The initial uptake of (1,3-cyclohexadiene)(p-cymene)ruthenium with no inhibitor on clean Ru(0001) versus OH/NH-terminated β-Si<sub>3</sub>N<sub>4</sub>(0001) (6.0 and 6.0 nm⁻², respectively) (partial pressure of the precursor: 10 Pa) was studied in transition-state theory on optB88-vdW//r²SCAN+rVV10 (no better than guessing on published processes) (remark: r2SCAN+rVV10 missed its lab check on sticking probabilities; first steps on ideal surfaces, not a film's selectivity; the limits are for a further step that takes 1 s or no time; the slab has a lower form; this approach missed its lab check on selectivity; uptake on Ru(0001) may be too high; uptake on hydroxylated Si3N4 may be too low), where its lower limit of log10 of the uptake rate on Ru(0001) over that on hydroxylated Si<sub>3</sub>N<sub>4</sub> at 150 °C equals 11.1, its lower limit of log10 of the uptake rate on Ru(0001) over that on hydroxylated Si<sub>3</sub>N<sub>4</sub> at 250 °C equals 10.0, its lower limit of log10 of the uptake rate on Ru(0001) over that on hydroxylated Si<sub>3</sub>N<sub>4</sub> at 350 °C equals 9.3, its upper-bound estimate of the decadic logarithm of the uptake-rate ratio of Ru(0001) to hydroxylated Si<sub>3</sub>N<sub>4</sub> at 150 °C equals 14.4, its upper-bound estimate of the decadic logarithm of the uptake-rate ratio of Ru(0001) to hydroxylated Si<sub>3</sub>N<sub>4</sub> at 250 °C equals 15.5 and its upper-bound estimate of the decadic logarithm of the uptake-rate ratio of Ru(0001) to hydroxylated Si<sub>3</sub>N<sub>4</sub> at 350 °C equals 16.3.
Within rev-vdW-DF2, the decomposition of adsorbed Ta(CH<sub>3</sub>)<sub>3</sub>Cl<sub>2</sub> to adsorbed Ta(CH<sub>2</sub>)(CH<sub>3</sub>)<sub>2</sub>Cl<sub>2</sub> and adsorbed H on the nitrogen-terminated (10-11) face of ε-TaN (remark: this method missed its lab check; it probably has a faster way to split) is found to have an intrinsic activation energy of the surface step, from the adsorbed reactant of 0.42 eV and a transition-state energy relative to the gas-phase reactant of -3.04 eV.
As on Ga's site in wurtzite GaN (P63mc) (net spin 1 μB at charge +1 and 0 μB at charge 0) was studied in HISS (remark: one charge is never the lowest (negative U); such values missed their lab check), where its E<sub>rel</sub> (q = +1, from the q = 0 geometry) equals 1.41 eV, its Huang–Rhys factor for lattice relaxation after the charge-state change 0 → +1, evaluated in charge state +1 equals 39, its effective phonon energy at charge +1, +1/0 configuration coordinate equals 34 meV, its E<sub>rel</sub> (q = 0, from the q = +1 geometry) equals 1.17 eV, its Huang–Rhys factor for lattice relaxation after the charge-state change +1 → 0, evaluated in charge state 0 equals 29 and its effective phonon energy at charge 0, +1/0 configuration coordinate equals 37 meV.
undoped tetragonal ZrO<sub>2</sub> (P42/nmc) with charge-uncompensated vacancies on 3.12% of O sites (Zr<sub>32</sub>O<sub>62</sub> cell at its equilibrium lattice parameters) was studied in r2SCAN (remark: the same calculation in r2SCAN+rVV10 missed its lab check), where its energy relative to the polar orthorhombic Pca2_1 phase equals 22.5 meV per formula unit.
Within r2SCAN, monoclinic (P21/c) ZrO2 (clamped to the polar phase's (111) plane at +1% biaxial strain, in its own lowest orientation) (remark: not checked against measurements) is found to have a film energy relative to the polar orthorhombic phase (Pca2_1) film of 18.9 meV per formula unit.
polar orthorhombic (Pca21) HfO2 with Sc on 18.8% of the cation sites and compensating vacancies on 4.69% of the O sites (stress-free, one quasi-random Hf26Sc6O61 cell) was studied in PBEsol (remark: not checked against measurements; the polar phase is strongly distorted; a more distorted form of the stress-free polar phase is lower), where its mean electronic dielectric constant equals 5.04.
Within r²SCAN+rVV10, the reaction YCl2* + F* + HCl(g) → YCl3* + HF(g) at a top Y atom (originally bonded to 8 F) on YF<sub>3</sub>(010) facet (cell area 1.66 nm²) (remark: not checked against measurements) is found to have a reaction energy of the ligand's uptake of 0.15 eV.
Within rev-vdW-DF2, the band of the bend of SiH bonded to C and two Si (mixed with the skeletal bend at C bonded to four Si; C-Si stretch of SiH bonded to C and two Cl; the higher in wavenumber of 2 such; one mode per cell) at the reacting site after the step SiH2Cl2(g) → SiHCl2* + H* (at the two atoms of one dimer (bare Si and bare C)) on clean Si(001)-(2×1) surface (simulation cell of 2.4 nm²) (remark: not checked against measurements; the product may have lower forms) is found to have an IR intensity per cell with the field normal to the surface of 3.9 km/mol.